{"formula": "Ti2MoAl5", "sg": "Pmmm", "xc": "hybrid DFT (HSE06)", "mean density of states in a window of roughly ±0.2 eV centred on EF [states/eV per atom]": 0.335}
{"formula": "TiW2NbSi4", "sg": "Pmm2", "xc": "MS1", "mean density of states in a window of roughly ±0.2 eV centred on EF [states/eV per atom]": 0.447}
{"formula": "Zr3Ni2Ga", "sg": "P4/mmm", "xc": "DFT-PBEsol", "mean density of states in a window of roughly ±0.2 eV centred on EF [states/eV per atom]": 0.851, "polycrystalline shear modulus in the Voigt-Reuss-Hill approximation [GPa]": 36.83, "Hill Young's modulus EH [GPa]": 101.3, "elastic stiffness c11 [GPa]": 172.6, "elastic stiffness c12 [GPa]": 119.8, "elastic stiffness c13 [GPa]": 110.9}
{"formula": "EuSnSeTe", "sg": "R-3m", "xc": "DFT-PBEsol", "remark": "doubtful", "mean density of states in a window of roughly ±0.2 eV centred on EF [states/eV per atom]": 0.861}
{"formula": "molybdenum (Mo)", "sg": "Im-3m", "case": "+3% axial strain along [001] at fixed cross-section", "xc": "hybrid DFT (HSE06)", "mean density of states in a window of roughly ±0.2 eV centred on EF [states/eV per atom]": 0.452, "Fermi-surface average of vF [10⁵ m/s]": 9.386}
{"formula": "Mo₆GaSi (molybdenum gallium silicide)", "sg": "Pm-3", "xc": "DFT (r2SCAN)", "mean density of states in a window of roughly ±0.2 eV centred on EF [states/eV per atom]": 0.482}
{"formula": "YCoAl₅ intermetallic", "sg": "P4/mmm", "case": "uniaxial [100] strain of +3%", "xc": "DFT (r2SCAN)", "mean density of states in a window of roughly ±0.2 eV centred on EF [states/eV per atom]": 0.264, "total energy per atom referenced to zero strain [meV atom⁻¹]": 9.099, "uniaxial tensile stress (negative in compression) [GPa]": 5.719}
{"formula": "platinum ditelluride (PtTe₂)", "sg": "P-3m1", "case": "biaxially strained by -1.6% in the (0001) plane", "xc": "v2-sregTM", "mean density of states in a window of roughly ±0.2 eV centred on EF [states/eV per atom]": 0.378, "Fermi-surface average of vF [10⁵ m/s]": 4.829}
{"formula": "PtAu", "sg": "R-3m", "xc": "BLYP", "mean density of states in a window of roughly ±0.2 eV centred on EF [states/eV per atom]": 0.618, "Fermi-surface average of vF [10⁵ m/s]": 6.174}
{"formula": "BaPtZn", "sg": "P63/mmc", "case": "+2% uniaxial strain along [11-20]", "xc": "hybrid DFT (HSE06)", "mean density of states in a window of roughly ±0.2 eV centred on EF [states/eV per atom]": 0.360, "total energy per atom referenced to zero strain [meV atom⁻¹]": 2.076, "uniaxial tensile stress (negative in compression) [GPa]": 1.289}
{"formula": "La₂CuSi (lanthanum copper silicide)", "sg": "Fm-3m", "xc": "BLYP", "mean density of states in a window of roughly ±0.2 eV centred on EF [states/eV per atom]": 0.907, "Fermi-surface average of vF [10⁵ m/s]": 2.662}
{"formula": "SnSi₂ (tin silicide)", "sg": "I4₁/amd", "case": "keeping the GeSi₂ lattice", "xc": "WC", "mean density of states in a window of roughly ±0.2 eV centred on EF [states/eV per atom]": 0.054}